formula, method, remark, log₁₀ of the upper-bound high-pressure-limit rate coefficient in s⁻¹ at 200 °C, log₁₀ of the upper-bound high-pressure-limit rate coefficient in s⁻¹ at 300 °C, log₁₀ of the upper-bound high-pressure-limit rate coefficient in s⁻¹ at 400 °C
the gas-phase reaction HfMe2 → HfMe + Me, a collision-limit estimate on ωB97M(2)//PBE0-D3(BJ), not checked against measurements; spin-orbit coupling is treated only roughly, -16.7, -10.8, -6.7
the gas-phase reaction Si(NHMe)(NMe2)3 → Si(NMe2)3 + NHMe, a collision-limit estimate on ωB97M(2)//PBE0-D3(BJ), not checked against measurements, -28.5, -20.0, -14.1
the gas-phase reaction GeBr3 → GeBr2 + Br, a collision-limit estimate on ωB97M-V//PBE0-D3(BJ), not checked against measurements, 1.7, 4.3, 6.1
gas-phase reaction GeCl(NMe2)3 → Ge(NMe2)3 + Cl, a collision-limit estimate on ωB97M(2)//PBE0-D3(BJ), not checked against measurements, -29.1, -21.1, -15.4